{"formula": "La2ZnO4", "sg": "I4/mmm", "xc": "vdW-DF2", "average electron effective mass [m_e]": 0.29}
{"formula": "HfZrCS", "sg": "P-6m2", "xc": "MS-B86bl", "formation energy from the elements [eV atom⁻¹]": -1.38}